Computed values

(001) MgSi₂O₅ surface in No. 63, film 19.2 angstroms in thickness by rigid-ion Morse (force field) -> surface energy 1.08 J/m2
CoCuAl in P21/m, (100) surface, 15.4 Å film by HSE06 (remark: doubtful: it includes the strain energy of another functional's geometry) -> surface energy 1.76 J/m2